First-principles data

Sr3GaAlGe2 (Imm2, No. 44)
functional: DFT (r2SCAN)
electrons per atom (filled shells, Ga 4s): 1.2
band centre from the Fermi level (filled shells, Ga 4s): -6.80 eV
electrons per atom (filled shells, Ga 4p): 2.6
band centre from the Fermi level (filled shells, Ga 4p): -2.59 eV
electrons per atom (filled shells, Al 3p): 2.5
band centre from the Fermi level (filled shells, Al 3p): -2.82 eV